Calculations on SnFeLaBaO6 (space group Pc, #7) (using the SrLaFeSnO6 cell parameters) with CAM-B3LYP yield a magnetization M of 0.50 μ_B/atom.
With vdW-DF-cx, we obtain for CoAg2SiTe4 (space group I-42m, #121) a calculated band gap of 0.00 eV.
Calculations on AlCuAgMn (space group F-43m, #216) with LDA yield a magnetization M of 0.88 μ_B/atom.
Calculations on Zr6In2N (space group P4/mmm) (on the lattice of Ti6In2N) with HSE06 yield a DOS within ~0.2 eV of EF of 0.551 states/eV per atom.
With r²SCAN, we obtain for CoCdMgAs2O8 (space group P1, #1) (+1.6% biaxial strain parallel to (001)) a largest single-site spin moment (m_max) of 2.696 μB.
With PBEsol, we obtain for ZnCoHfSc (space group P4mm, #99) an atomic volume of 16.3 Å^3/atom.
Calculations on Ni3Co3PtMn (space group Amm2, #38) (+1.5% biaxial strain parallel to (010)) with PBEsol yield a magnetization M of 1.27 μ_B/atom.
With r²SCAN+D3(BJ), we obtain for TlSeS (space group P2_1/c, #14) an orientationally averaged effective hole mass (harmonic average) of 0.478 mₑ.